LC-ωPBE + transition-state theory with a kT/h prefactor predicts that the •Si≡C3 defect near the SiO₂/4H-SiC(1-100) interface (0.2 Å into the 4H-SiC from interface 1, total charge 0, reaction: Si• + H2O → Si-OH + H) (remark: one path at one site in one model; the products have a lower arrangement; not checked against measurements) has a log10 k_−1 (k_−1 in s⁻¹, reverse step, ZPE-corrected) at 125 °C of 0.5 and a log10 k_−1 (k_−1 in s⁻¹, reverse step, ZPE-corrected) at 400 °C of 5.8.